Computed values

formula, case, functional, remark, equilibrium trap charge state with E_F at E_v of a-InGaZnO4 [e], stable charge state at the CBM of amorphous InGaZnO4 [e]
Ga vacancy with added 3 H near the interface of amorphous SiO2 on amorphous InGaZnO4 (model 2), 2.4 Å into the a-InGaZnO4 from interface 1, DFT-HSE06, one site in one model; shallow levels aren't counted; includes a wider rearrangement of the stack, 4, 0.00